First-principles data

Ba2BiTaO6 (R-3), Rb substituting for Ba, 1 in 6; r²SCAN (remark: doubtful: the moment doesn't fit the electron count, so bands are partly filled on this k-mesh); total spin magnetic moment of the cell: 0.750 μB; largest local magnetic moment (spin contribution): 0.117 μB
B8 MgTe, Mg-site Ta, on 1 of 36 sublattice sites; r2SCAN+D3(BJ)-ATM; total spin magnetic moment of the cell: 3 μB; largest local magnetic moment (spin contribution): 1.947 μB
RbZn2BO3Cl2 (R32), Ge substituting for B, 1 in 4; r²SCAN; a-axis length: 5.029 Å; c: 26.86 Å; average bond length at the dopant site (3 nearest neighbors): 1.767 Å; ΔV_atom/V_atom: 0.411 %
H₂MnP₂O₇ (C2/c), Mn-site Cr, on 1 of 4 sublattice sites; HSE06; calculated widest band gap in the vicinity of the Fermi level: 4.561 eV; calculated HOMO-LUMO energy gap ΔEHL: 4.561 eV; total spin magnetic moment of the cell: 19 μB; largest local magnetic moment (spin contribution): 4.410 μB
Fe6CoGe (R-3m), Cr substituting for Fe (next to 3 Co, 10 Fe and 1 Ge), 1 in 24; PBEsol (remark: doubtful); substitution energy E_sub: 0.5 eV
VCrFe₂ (F4̄3m), (110) facet, d_slab = 8.0 Å; r²SCAN (remark: doubtful: it includes the strain energy of another functional's geometry); specific surface energy: 2.8 J/m2
ordered HgSe₀.₂₅Te₀.₇₅ (Pmn2₁), Se-site Cl, on 1 of 4 sublattice sites; r²SCAN (remark: doubtful); substitution energy E_sub: -0.2 eV
ordered Ni₄Zn₀.₅Hg₂.₅Ge (Amm2); r²SCAN; reflectance at 589 nm: 47.23 %; refractive index at 589 nm: 2.444; k at 589 nm: 2.582; refractive index at 193 nm: 1.203; k at 193 nm: 2.274
CsRbNaAs (P6₃mc); PBEsol; Voigt–Reuss–Hill shear modulus: 7.59 GPa; E_VRH: 18.96 GPa; highest Γ-point phonon frequency of the simulation cell: 147.4 cm^-1; ΔH_mix relative to Rb₂NaAs (P63/mmc) and Cs₂NaAs (P63/mmc): 6.128 meV per atom; VRH Poisson's ratio: 0.249; vL (polycrystal): 2.530 km s⁻¹
LiZrNiIn (F4̄3m), neutral In-on-Ni antisite, 32-site supercell; PBEsol (remark: doubtful: the moment doesn't fit the electron count, so bands are partly filled on this k-mesh); total spin magnetic moment of the cell: 1.571 μB; largest local magnetic moment (spin contribution): 0.130 μB
LaRhP (I41md), (110) surface, 7.2 Å film; vdW-DF-cx; DOS within ~0.2 eV of EF: 0.493 states/eV per atom
ZrTiN (Pmmn); r2SCAN+SOC; DOS within ~0.4 eV of EF: 0.666 states/eV per atom